First-principles data

Calculations on Na4SnPb3Br12 (I4/m) with PBEsol yield a ΔH$_f$ of -1.15 eV atom⁻¹. With PBEsol, we obtain for BaAgCuSe$_2$ (Cmme, no. 67) a ΔH$_f$ of -0.84 eV atom⁻¹. Calculations on PtZn$_2$Ge (P6$_3$/mmc, no. 194) with LDA (remark: doubtful: it includes the strain energy of another functional's geometry) yield a ΔH$_f$ of -0.26 eV atom⁻¹. With RPA@r2SCAN, we obtain for Nb3Cr (P4/mmm) a ΔH$_f$ of 0.05 eV atom⁻¹. With r2SCAN, we obtain for Ba$_2$TiSnS$_6$ (P4mm, no. 99) a ΔH$_f$ of -1.52 eV atom⁻¹. Calculations on Cu3CS4 (I-42m) with PET-OMat-S (machine-learned potential) yield a ΔH$_f$ of 0.01 eV atom⁻¹. With LAK, we obtain for Cd$_2$GeSe$_4$ (I$\bar{4}$2m, no. 121) (remark: doubtful: it includes the strain energy of another functional's geometry) a ΔH$_f$ of -0.59 eV atom⁻¹. With HSE06, we obtain for Cd$_3$PbTe$_4$ (Pm$\bar{3}$m, no. 221) a ΔH$_f$ of -0.37 eV atom⁻¹. With r2SCAN, we obtain for K$_2$LiCuPbO$_4$ (Cm, no. 8) a ΔH$_f$ of -1.29 eV atom⁻¹. With PBEsol, we obtain for La$_2$FeAlO$_6$ (Fm$\bar{3}$m, no. 225) a ΔH$_f$ of -2.92 eV atom⁻¹. Calculations on HfTi$_2$PdNi$_3$P$_4$ (Pm, no. 6) with PBEsol yield a ΔH$_f$ of -1.02 eV atom⁻¹. With PET-OMat-S (machine-learned potential), we obtain for Os$_4$Rh$_5$ (I4/mmm, no. 139) a ΔH$_f$ of 0.03 eV atom⁻¹.